Simulation summary

Calculations on the elementary step Al(C2H5)2Cl* → Al(C2H5)Cl* + C2H5* on NiAl(110) with mixed Al/Ni termination with rev-vdW-DF2 (remark: this method puts whole depositions too far uphill) yield an energy of reaction with all species adsorbed separately of 0.06 eV. Calculations on SiI2N(CH3)2* dissociation into N(CH3)2* + SiI2* on the silicon-terminated (210) surface of TiSi (b < c < a setting) with rev-vdW-DF2 (remark: not checked against measurements; a bond is so stretched that an adsorbate may be little more than its pieces) yield an energy of reaction with all species adsorbed separately of 0.15 eV. With RPBE//rev-vdW-DF2, we obtain for the reaction CH2CHCH2* → CH2CH* + CH2* on Ni-terminated δ-Ni2Si(100) (axes b < a < c) (remark: not checked against measurements) an energy of reaction with all species adsorbed separately of 0.90 eV. Calculations on *CH3C(O)O → *CH2C(O)O + *H over Rh(111) with optB88-vdW//rev-vdW-DF2 (remark: not checked against measurements) yield an energy of reaction with all species adsorbed separately of 0.48 eV. With RPBE//rev-vdW-DF2, we obtain for the reaction H2* → 2 H* on Al/Rh-terminated RhAl(110) (remark: not checked against measurements) an energy of reaction with all species adsorbed separately of -0.43 eV. With optB88-vdW//rev-vdW-DF2, we obtain for *CH2NH → *CH2N + *H over W(110) (remark: not checked against measurements) an energy of reaction with all species adsorbed separately of -0.65 eV. Calculations on the reaction CH3CH2I* → CH2CH2I* + H* on Mo(110) precovered with 2.7 CH2CHCH2 per nm² (1.12 nm² cell) with RPBE//rev-vdW-DF2 (remark: not checked against measurements) yield an energy of reaction with all species adsorbed separately of 0.19 eV. Calculations on the reaction cyclo[C(CH(CH3)2)CHCH2C(CH3)CHCH]* → cymene* + H* on Ru(10-11) (cymene: p-cymene) with r2SCAN+rVV10//rev-vdW-DF2 (remark: not checked against measurements) yield an energy of reaction with all species adsorbed separately of -0.88 eV.